Calculated properties

3C-SiC [F-43m], Fe_Si, 3C polytype, charge +1, spin 1/2, about D2d symmetry, nucleus: Si with 4 C at 1.88 to 1.89 Å, 5.34 Å from the atom with the most spin, mean of 4 alike by HSE06 (remark: the ground state is unsure; may be spin-contaminated; the isotropic part lacks core polarization) → isotropic ²⁹Si hyperfine coupling a -1.60 MHz, axial ²⁹Si hyperfine coupling b (A∥ = a + 2b) -0.10 MHz
diamond cubic Si [Fd-3m], Au on Si's site next to interstitial Cr, charge +1, spin 1, about C3v symmetry, nucleus: Si with 4 Si at 2.34 to 2.35 Å, 4.82 Å from the atom with the most spin, mean of 3 alike by DD-PBE0 on HSE06 geometries (remark: may be spin-contaminated; the isotropic part lacks core polarization) → isotropic ²⁹Si hyperfine coupling a -9.70 MHz, axial ²⁹Si hyperfine coupling b (A∥ = a + 2b) 0.70 MHz